Calculated properties

Crystal & Space group & Case & Method & Remark & Result \\
\hline
BaSrLa2Ti4O12 & I4/mmm & - & SevenNet-0 (machine-learned potential) & - & highest zone-centre vibration of the computed cell 634.4 cm⁻¹; energy of mixing from BaLaTi2O6 and SrLaTi2O6 in the P4/mmm structure 1.510 meV/atom \\
FePd$_2$Cu & - & (100)-oriented film, t$_{film}$ ≈ 8 Å, surface ∥ parent {110}_tet, Ag replacing the outermost Cu & DFT (PBEsol) & - & net moment 0.96 μB per atom \\
D019 Fe$_3$Ge & No. 194 & Pb-on-Ge substitution (PbGe), 1 of 6 replaced & HSE03 & doubtful: the cells may differ in a second way, such as a distortion that only some of them made, so their differences needn't come from the stated change & density of states within about 0.4 eV of the Fermi level 0.386 states/eV per atom; spin polarisation near the Fermi level -36.38 %; net spin moment of the cell 52.5 μB; largest spin moment on one atom 3.100 μB \\
CsHSe & - & (100)-oriented film, ca. 10 Å thick, in the ordered crystal's own setting & HSE06 hybrid DFT & - & theoretical smallest direct gap 3.547 eV \\
CaMg$_2$La & No. 225 & - & r2SCAN meta-GGA & - & density of states within about 0.4 eV of the Fermi level 0.832 states/eV per atom \\
Ca$_2$Pt$_2$Ge(100) slab & No. 43 & 9.7 Å thick layer & HSE12s & doubtful: it includes the strain energy of another functional's geometry & surface energy 1.23 J/m² \\
MoSi$_5$C$_6$ & No. 156 & neutral Si vacancy (VSi) (site 1 of 5), supercell of 48 atoms & r2SCAN meta-GGA & - & density of states within about 0.4 eV of the Fermi level 0.193 states/eV per atom \\
monoclinic Y4AlCl5 & C2/m & (010)-oriented surface, 7.5 Å film & r2SCAN meta-GGA & - & mean distance to the nearest neighbour 2.693 Å; distance between the film's outermost nuclei 6.925 Å; shortest distance between two atoms 2.635 Å \\